Task: estimate the PBE result for La₃RuI₃ (No. 11).
Answer: crystal density 5.57 g cm⁻³, formation energy with respect to competing phases -50 meV atom⁻¹, E_coh per atom 4.46 eV atom⁻¹ and density of states at the Fermi level 0.14 per eV per atom

Task: estimate the r²SCAN result for WRu₃Ga₂ (No. 129).
Answer: crystal density 12.43 g cm⁻³, formation energy with respect to competing phases -21 meV atom⁻¹, E_coh per atom 5.74 eV atom⁻¹ and density of states at the Fermi level 0.182 per eV per atom

Task: estimate the r2SCAN+rVV10 result for cesium metavanadate (No. 57).
Answer: crystal density 4.13 g cm⁻³, formation energy with respect to competing phases -22 meV atom⁻¹ and E_coh per atom 5.44 eV atom⁻¹

Task: estimate the PBE result for K₂PtAs₂ (No. 63) (spin-unpolarized).
Answer: crystal density 4.92 g cm⁻³, E_coh per atom 3.00 eV atom⁻¹ and density of states at the Fermi level 0.83 per eV per atom

Task: estimate the rev-vdW-DF2 result for barium hexafluorophosphate (No. 2).
Answer: crystal density 3.45 g cm⁻³

Q: What does PBE give for Eu₂PCl (No. 166)?
A: The crystal density is 5.65 g cm⁻³, the formation energy with respect to competing phases is -33 meV atom⁻¹, the E_coh per atom is 3.92 eV atom⁻¹ and the density of states at the Fermi level is 0.58 per eV per atom.

Task: estimate the r²SCAN result for TiNbSi (No. 189).
Answer: crystal density 5.75 g cm⁻³, E_coh per atom 5.83 eV atom⁻¹ and density of states at the Fermi level 0.867 per eV per atom

Task: estimate the r2SCAN+rVV10 result for LaAuGa2 (Cmcm).
Answer: crystal density 9.09 g cm⁻³, formation energy with respect to competing phases 44 meV atom⁻¹, E_coh per atom 4.28 eV atom⁻¹ and density of states at the Fermi level 0.50 per eV per atom

Q: What does PBE give for K₂CrSe₂ (No. 63)?
A: The crystal density is 3.14 g cm⁻³, the formation energy with respect to competing phases is 102 meV atom⁻¹ and the E_coh per atom is 3.02 eV atom⁻¹.

Q: What does r²SCAN give for GdNi (No. 63)?
A: The crystal density is 8.81 g cm⁻³, the formation energy with respect to competing phases is -26 meV atom⁻¹, the E_coh per atom is 4.65 eV atom⁻¹ and the density of states at the Fermi level is 0.69 per eV per atom.
In the lab, it shows a density of 8705 kg/m³ (CrB type, polycrystal).

Q: What does r2SCAN+rVV10 give for Na₂CdSe₂ (No. 10)?
A: The crystal density is 4.23 g cm⁻³, the formation energy with respect to competing phases is 5 meV atom⁻¹ and the E_coh per atom is 2.87 eV atom⁻¹.

Task: estimate the r²SCAN result for Na₃TcO₅ (No. 166).
Answer: crystal density 2.78 g cm⁻³ and E_coh per atom 4.26 eV atom⁻¹

Q: What does r2SCAN+U give for CeYb4O5 (I4/m)?
A: The crystal density is 10.74 g cm⁻³, the formation energy with respect to competing phases is 23 meV atom⁻¹ and the density of states at the Fermi level is 0.24 per eV per atom.

Task: estimate the r2SCAN+rVV10 result for SnIF (No. 62).
Answer: crystal density 5.43 g cm⁻³, formation energy with respect to competing phases 24 meV atom⁻¹ and E_coh per atom 3.40 eV atom⁻¹

Task: estimate the r2SCAN+rVV10 result for ZnSc₂S₄ thiospinel.
Answer: crystal density 3.30 g cm⁻³, formation energy with respect to competing phases 2 meV atom⁻¹ and E_coh per atom 5.06 eV atom⁻¹

Task: estimate the PBE result for Ta3B2C2 (Immm).
Answer: crystal density 13.55 g cm⁻³, formation energy with respect to competing phases 528 meV atom⁻¹, E_coh per atom 7.63 eV atom⁻¹ and density of states at the Fermi level 0.40 per eV per atom

Task: estimate the r2SCAN+rVV10 result for ZrNbI₅ (No. 2).
Answer: crystal density 5.77 g cm⁻³, formation energy with respect to competing phases 8 meV atom⁻¹ and E_coh per atom 3.75 eV atom⁻¹

Q: What does r2SCAN+rVV10 give for Ba₂SrV₂O₈ (No. 160)?
A: The crystal density is 5.04 g cm⁻³, the formation energy with respect to competing phases is 9 meV atom⁻¹ and the E_coh per atom is 6.19 eV atom⁻¹.

Task: estimate the r²SCAN result for NiPtO₂(OH)₂ (No. 43).
Answer: crystal density 8.08 g cm⁻³, formation energy with respect to competing phases -54 meV atom⁻¹ and E_coh per atom 4.28 eV atom⁻¹

Q: What does PBE give for antifluorite rubidium sulfide (No. 225)?
A: The crystal density is 2.81 g cm⁻³, the formation energy with respect to competing phases is -402 meV atom⁻¹ and the E_coh per atom is 2.55 eV atom⁻¹.
Measurements on Rb2S (Fm-3m) find a density of 2.91 g/cm³ (293 K) and a cohesive energy of 2.75 eV per atom (heats of formation).

Task: estimate the r²SCAN result for BaPbSiO₃(SeO₃) (No. 1).
Answer: crystal density 5.48 g cm⁻³ and E_coh per atom 5.10 eV atom⁻¹

Task: estimate the r²SCAN result for RbCuHfTe3 (Cmcm).
Answer: crystal density 6.36 g cm⁻³, E_coh per atom 3.88 eV atom⁻¹ and density of states at the Fermi level 0.02 per eV per atom

Task: estimate the r2SCAN+rVV10 result for lithium metaborate (No. 39).
Answer: crystal density 2.26 g cm⁻³, formation energy with respect to competing phases 88 meV atom⁻¹ and E_coh per atom 5.92 eV atom⁻¹
Experimentally, LiBO2 (P21/c) has a density of 2.223 g/cm³ (298 K).

Q: What does r2SCAN+rVV10 give for HfAs₂Te₃ (No. 36)?
A: The crystal density is 7.11 g cm⁻³, the formation energy with respect to competing phases is 63 meV atom⁻¹ and the E_coh per atom is 3.82 eV atom⁻¹.

Task: estimate the r²SCAN result for Np₂IrGa₈ (No. 123).
Answer: crystal density 9.92 g cm⁻³, E_coh per atom 4.02 eV atom⁻¹ and density of states at the Fermi level 0.361 per eV per atom

Q: What does r²SCAN give for CsKSi2 (C2/c)?
A: The crystal density is 2.57 g cm⁻³, the formation energy with respect to competing phases is 18 meV atom⁻¹ and the E_coh per atom is 2.85 eV atom⁻¹.

Q: What does PBE give for MgPd (No. 123)?
A: The crystal density is 6.72 g cm⁻³, the formation energy with respect to competing phases is -132 meV atom⁻¹, the E_coh per atom is 3.33 eV atom⁻¹ and the density of states at the Fermi level is 0.32 per eV per atom.

Q: What does r²SCAN give for BaMg₂(BO₃)₂ (No. 70)?
A: The crystal density is 3.34 g cm⁻³ and the E_coh per atom is 6.04 eV atom⁻¹.

Q: What does r2SCAN+D4 give for S8I (P-1)?
A: The crystal density is 2.41 g cm⁻³ and the formation energy with respect to competing phases is 16 meV atom⁻¹.

Task: estimate the optB86b-vdW result for NaBiPoI₂ (No. 160).
Answer: crystal density 6.38 g cm⁻³

Q: What does r2SCAN+U give for MgCr₂SiO₆ (No. 2)?
A: The crystal density is 4.21 g cm⁻³ and the formation energy with respect to competing phases is 82 meV atom⁻¹.

Q: What does r2SCAN+rVV10 give for BaGeN₂ (No. 64)?
A: The crystal density is 6.03 g cm⁻³, the formation energy with respect to competing phases is -93 meV atom⁻¹ and the E_coh per atom is 4.73 eV atom⁻¹.